Simulation summary

With r²SCAN+U, we obtain for Mn2(SO4)3 [R-3] a linear pressure coefficient of Eg of 0.9 meV/GPa, a theoretical ∂Eg/∂(ln V) of -0.04 eV, a theoretical volume deformation potential of the minimum direct band gap of 0.00 eV, a logarithmic volume derivative of the magnetic moment of 0.30 and a modulus of hydrostatic compression of 44.0 GPa.